Na2BeSiO4 [P21/c] | DFT-r2SCAN | shear modulus: 56.1 GPa | Young's modulus: 140 GPa | Poisson ratio: 0.25 | density: 2.85 g/cm³ | hydrostatic bulk modulus: 92.6 GPa | universal anisotropy index: 0.27
La5Pb3Se [P63/mcm] | DFT-r2SCAN | shear modulus: 30.9 GPa | Young's modulus: 77.7 GPa | Poisson ratio: 0.26 | density: 7.83 g/cm³ | hydrostatic bulk modulus: 52.0 GPa | universal anisotropy index: 0.25
orthorhombic V4CrIr [Cmmm] | DFT-r2SCAN | shear modulus: 112 GPa | Young's modulus: 281 GPa | Poisson ratio: 0.25 | density: 9.51 g/cm³ | hydrostatic bulk modulus: 187 GPa | universal anisotropy index: 0.12
monoclinic LaMgAuTe3 [P21/m] | r²SCAN+rVV10 | shear modulus: 17.3 GPa | Young's modulus: 45.9 GPa | Poisson ratio: 0.32 | density: 7.21 g/cm³ | hydrostatic bulk modulus: 41.9 GPa | universal anisotropy index: 3.1
tetragonal La2Sc4Si3O2 [I4/mmm] | DFT-r2SCAN | shear modulus: 61.9 GPa | Young's modulus: 151 GPa | Poisson ratio: 0.22 | density: 4.35 g/cm³ | hydrostatic bulk modulus: 89.1 GPa | universal anisotropy index: 0.42
rhombohedral ZnP2N4 [R-3] | DFT-r2SCAN | shear modulus: 108 GPa | Young's modulus: 280 GPa | Poisson ratio: 0.29 | density: 4.12 g/cm³ | hydrostatic bulk modulus: 226 GPa | universal anisotropy index: 0.35
orthorhombic Zr6NbZn5 [Immm] | DFT-r2SCAN | shear modulus: 35.7 GPa | Young's modulus: 96.9 GPa | Poisson ratio: 0.36 | density: 7.13 g/cm³ | hydrostatic bulk modulus: 112 GPa | universal anisotropy index: 1.5
orthorhombic strontium stannate [Cmcm] | DFT-r2SCAN | shear modulus: 79.6 GPa | Young's modulus: 201 GPa | Poisson ratio: 0.27 | density: 6.38 g/cm³ | hydrostatic bulk modulus: 142 GPa | universal anisotropy index: 0.50 [expt.: SrSnO3 (perovskite, Pnma): density = 6.434 g/cm³ (from unit-cell volume)]